DFT results

With r²SCAN, we obtain for vacancy-mediated scandium diffusion in C1 W2 (P-31m, no. 162) (on W's site, paired with a vacancy of W) a QTAIM (Bader) net atomic charge of Sc at the saddle point of 1.55 e, a m_Sc at the TS of 0 μ_B, a transition-state relaxation volume of 1.8 Å3 and a d_min(Sc-C) at the TS of 2.17 Å.

With r²SCAN, we obtain for vacancy-mediated scandium diffusion in Os (P6_3/mmc, no. 194) (on Os's site, paired with a vacancy of Os) a QTAIM (Bader) net atomic charge of Sc at the saddle point of 1.54 e, a m_Sc at the TS of 0 μ_B, a transition-state relaxation volume of 3.5 Å3 and a d_min(Sc-Os) at the TS of 2.68 Å.

Calculations on tungsten-site scandium (Sc_W) in N1 W2 (I4_1/amd, no. 141) with r²SCAN yield a partial charge on scandium from Bader analysis of 1.53 e, a Sc site moment, m(Sc) of 0 μ_B, a defect relaxation volume of 3.1 Å3 and a d_min(Sc-N) of 2.16 Å.

With r²SCAN, we obtain for nickel-site scandium (Sc_Ni) in Ni3 Si1 (Pm-3m, no. 221) a partial charge on scandium from Bader analysis of 1.45 e, a Sc site moment, m(Sc) of 0 μ_B, a defect relaxation volume of 10.5 Å3, a d_min(Sc-Ni) of 2.50 Å and a d_min(Sc-Si) of 2.65 Å.

With r²SCAN, we obtain for iridium-site scandium (Sc_Ir) in Ir1 O2 (P4_2/mnm, no. 136) a partial charge on scandium from Bader analysis of 2.13 e, a Sc site moment, m(Sc) of 0 μ_B, a defect relaxation volume of 3.6 Å3 and a d_min(Sc-O) of 2.03 Å.